First-principles data

BN, bromine interstitial migration, hexagonal, 1+ charge state by r2SCAN (remark: this method missed its lab check) → (0 0 1) in-plane migration barrier 0.18 eV
cubic Cu2O in Pn-3m, tungsten interstitial migration, cuprite, 2+ charge state by r2SCAN (remark: At the lowest form or the saddle a carrier is only weakly bound, and spreads over much of the supercell; The lowest form's or the saddle's largest moves, in the smaller cell and then in HSE06, add up to over 0.8 Å, so HSE06's value is less sure) → 3D migration barrier 1.34 eV
hexagonal MoS2 in P6_3/mmc, hydrogen interstitial migration, bulk 2H, 1- charge state by r2SCAN → energy barrier for migration within the (0 0 1) plane 0.29 eV, upper limit on E_mig for 3D diffusion 1.19 eV
Al2O3, Cu migration by the interstitial mechanism, θ-phase, charge +1 by RPA+ on HSE06's orbitals (remark: In this method r2SCAN's two structures are level within 0.03 eV, so they probably aren't its own minimum and saddle, and its own barrier may be higher; this method missed its lab check) → [0 1 0] migration barrier 0.03 eV
wurtz-kesterite ZnAg2SiS4, silver vacancy (v_Ag) diffusion, ion charge: 1, path: the easiest by HSE06 on a learned potential's paths → activation barrier for hopping 0.50 eV
ZnS, W migration by the interstitial mechanism, zinc-blende, charge 0 by RPA+ on r2SCAN's orbitals (remark: The program warned of excitonic_instability at the lowest form or on the highest hop, so an electronic state may not be the lowest; At the highest saddle the closed shell isn't the lowest electronic state; If the spin changes on the way, to 4 unpaired electrons, the barrier in r2SCAN could be as low as 0.61 eV; If the spin changes on the way, to 4 unpaired electrons, the barrier in HSE06 could be as low as 0.64 eV; If the spin changes on the way, to 2 unpaired electrons, the barrier in r2SCAN in the smaller cell could be as low as 0.98 eV; r2SCAN's gap at that k-point is only 0.42 eV in one structure, and the RPA is unsure at small gaps; this method missed its lab check) → 3D migration barrier 1.51 eV
Ag3PS4 in P-43n, Ag migration by the interstitial mechanism, charge: 1, path: the easiest by r2SCAN on a learned potential's paths → activation barrier for hopping 0.13 eV
InP, silver interstitial migration, 1+ charge state by RPA+ on r2SCAN's orbitals → 3D migration barrier 0.43 eV